Crystal & Symmetry & Method & Energy below which phonons contribute 90% of the ionic screening [meV] \\
\hline
monoclinic TiNaRbO$_{3}$ & C2/c & r2SCAN+rVV10 & 103 \\